Computed values

When CoPt3Cu3 (R3m, #160) is calculated with EAM (force field), the bulk modulus is 174 GPa.

When CrAl12 (Im-3) is calculated with PBEsol, the bulk modulus is 94 GPa.

We ran r2SCAN on SrAgIn2Sn (I4mm, #107) and found that its bulk modulus is 49 GPa.

When MgSc6Ir5 (Immm, #71) is calculated with PBEsol, the bulk modulus is 153 GPa.

We ran PBEsol on Ca4PBr5 (C2/m, #12) and found that its bulk modulus is 22 GPa.

We ran SevenNet-0 (machine-learned potential) on ordered Ba2Sr0.75Ca0.25NBi (I4/mmm, #139) and found that its bulk modulus is 41 GPa.

We ran PBEsol on Al2SiTe (I-42d, #122) and found that its bulk modulus is 57 GPa.

We ran PBEsol on ordered Cs0.5Rb0.5Ag3Te2 (C2/m, #12) and found that its bulk modulus is 12 GPa.

When Nb2V2B3 (C2/m, #12) is calculated with PET-OMAD-S (machine-learned potential), the bulk modulus is 175 GPa.

We ran MACE-MPA-0 (machine-learned potential) on HfTiSn (P-62m) and found that its bulk modulus is 123 GPa.

We ran PET-OMAD-S+D3(BJ) (machine-learned potential) on ordered Ir2Te1.25S1.75 (P1, #1) and found that its bulk modulus is 167 GPa.

When KCrSeTe (R3m, #160) is calculated with SevenNet-0 (machine-learned potential), the bulk modulus is 38 GPa.

We ran PET-OMat-S (machine-learned potential) on V2NbTa2C5 (I4/mmm, #139) and found that its bulk modulus is 294 GPa.

We ran SevenNet-l3i5 (machine-learned potential) on UPO4Cl (Cmcm, #63) and found that its bulk modulus is 88 GPa.

We ran PBEsol on In3BiTe4 (I4/mmm, #139) and found that its bulk modulus is 45 GPa.

We ran r2SCAN on ScAl3Ge2Se2 (I4/mmm, #139) and found that its bulk modulus is 75 GPa.

We ran PBEsol on Cs2TeCl4Br2 (I4/mmm) and found that its bulk modulus is 11 GPa.

We ran PBEsol on HfZr4Zn5 (P4/mmm) and found that its bulk modulus is 120 GPa.

When Ca2Mg6Y (P6/mmm, #191) is calculated with PET-OMat-S (machine-learned potential), the bulk modulus is 30 GPa.

When CrZrCN (R3m, #160) is calculated with PET-OMat-S (machine-learned potential) (remark: not the ground state), the bulk modulus is 232 GPa.

We ran EAM (force field) on Fe8Pt (I4/mmm, #139) and found that its bulk modulus is 195 GPa.

We ran PBEsol on Ti4CO5 (C2/m, #12) and found that its bulk modulus is 148 GPa.

We ran SevenNet-l3i5+D3(BJ) (machine-learned potential) on NbVO5 (P4/nmm) and found that its bulk modulus is 89 GPa.

When La2Ni3AlGe4 (P-4m2, #115) is calculated with PBEsol, the bulk modulus is 116 GPa.

We ran PET-OMat-S (machine-learned potential) on La3Zn2Al (P4/mmm, #123) and found that its bulk modulus is 46 GPa.

We ran PBEsol on NbAu2Ag (R3m, #160) and found that its bulk modulus is 159 GPa.

When NaSr2O6At (Fm-3m, #225) is calculated with HSE06, the bulk modulus is 85 GPa.

When Zn3CdHg2S6 (P1, #1) is calculated with r2SCAN, the bulk modulus is 68 GPa.

We ran PBEsol on Mg3Y3CuSi2 (P-62m, #189) and found that its bulk modulus is 75 GPa.

When Cr4Ga (I4/m) is calculated with SevenNet-l3i5 (machine-learned potential), the bulk modulus is 171 GPa.

We ran r2SCAN on RbAgAu2Se2 (C2/m, #12) and found that its bulk modulus is 14 GPa.

When YSc2N3 (P2_1/m, #11) is calculated with MACE-MPA-0 (machine-learned potential), the bulk modulus is 186 GPa.